Calculated properties

Formula & Space group & Case & experiment & Functional & Remark & Result \\
\hline
Mn2PtNi3 & P4/mmm & - & - & DFT-LDA & - & density of states within about 0.4 eV of the Fermi level 1.204 states/eV per atom; spin polarisation near the Fermi level 18.39 %; largest spin moment on one atom 3.102 μB \\
manganese nickel nitride (MnNiN) & P2/m & superlattice with 1/1 periodicity & - & r²SCAN & - & density of states within about 0.4 eV of the Fermi level 0.535 states/eV per atom; spin polarisation near the Fermi level -0.80 %; largest spin moment on one atom 2.543 μB \\
Sc-Au-Ag-Cd compound Sc4AuAg2Cd & R-3m & - & - & r²SCAN & - & density of states within about 0.4 eV of the Fermi level 0.794 states/eV per atom \\
L12 MnNi3 & Pm-3m & - & ordered moment 3.2 μB (for Mn, ordered alloy) & PBEsol+SOC & - & density of states within about 0.4 eV of the Fermi level 1.147 states/eV per atom; largest spin moment on one atom 3.060 μB; largest orbital moment on one atom, in size 0.019 μB \\
RhPt2AlGa & Cmmm & 1 + 1 superlattice & - & revTPSS & doubtful: the k-mesh, or the interpolation on it, may be too coarse & density of states within about 0.4 eV of the Fermi level 0.285 states/eV per atom \\
BaMgCoGa2 & P4/mmm & - & - & WC & - & density of states within about 0.4 eV of the Fermi level 0.513 states/eV per atom \\
WC-type zirconium monotelluride & - & - & - & r2SCAN-L & - & density of states within about 0.4 eV of the Fermi level 0.280 states/eV per atom \\
palladium copper antimonide (Pd3Cu2Sb) & Cmmm & - & - & r²SCAN & - & density of states within about 0.4 eV of the Fermi level 0.354 states/eV per atom \\
Ni-Li compound Ni3Li & Pm-3m & - & - & SCAN+rVV10 & - & density of states within about 0.4 eV of the Fermi level 0.813 states/eV per atom; spin polarisation near the Fermi level -55.32 %; largest spin moment on one atom 0.584 μB \\
Ta-Nb-Co-Ru compound TaNbCo3Ru & P2/c & superlattice with 2/2 periodicity & - & GGA-PBEsol & - & density of states within about 0.4 eV of the Fermi level 1.415 states/eV per atom; spin polarisation near the Fermi level -1.80 %; largest spin moment on one atom 0.126 μB \\
PuRh3B2 & P6/mmm & - & - & WC & - & density of states within about 0.4 eV of the Fermi level 1.104 states/eV per atom; spin polarisation near the Fermi level 69.66 %; largest spin moment on one atom 4.897 μB \\
HfTi6In & P-6m2 & - & - & HSE & - & density of states within about 0.4 eV of the Fermi level 0.634 states/eV per atom \\
Mo-Cr-Al-Ga compound MoCr5AlGa & Pmm2 & superlattice with 1/1 periodicity & - & TM & doubtful: the cell isn't fully relaxed & density of states within about 0.4 eV of the Fermi level 0.665 states/eV per atom \\
cobalt aluminum germanide (CoAlGe) & P4/nmm & - & - & PBEsol+SOC & - & density of states within about 0.4 eV of the Fermi level 0.482 states/eV per atom; largest spin moment on one atom 0.392 μB; largest orbital moment on one atom, in size 0.019 μB \\
zirconium molybdenum tungsten selenide (Zr2MoWSe8) & Pm & superlattice with 1/1 periodicity & - & GFN1-xTB (tight binding) & doubtful: it relaxed to a cell whose proportions differ from the given one's by over 8% & density of states within about 0.4 eV of the Fermi level 0.641 states/eV per atom \\
YSiGe & I-4m2 & 1 + 1 superlattice & - & mBEEF & - & density of states within about 0.4 eV of the Fermi level 0.346 states/eV per atom \\